A vacancy of O next to interstitial H in monoclinic ZrO2 [P21/c] (charge -2, spin 1/2, on the O site with 4 Zr at a mean 2.21 Å, about C1 symmetry, nucleus: Zr with 6 O at 2.08 to 2.27 Å, 3.44 Å from the atom with the most spin) was studied in r2SCAN on HSE06 geometries (remark: hardly checked against measurements for such a metal; the orbital term is left out, and may be large; the isotropic part lacks core polarization; in a test radical the isotropic part was over 25% off the all-electron value), where its axial ⁹¹Zr hyperfine coupling b (A∥ = a + 2b) equals -6.06 MHz.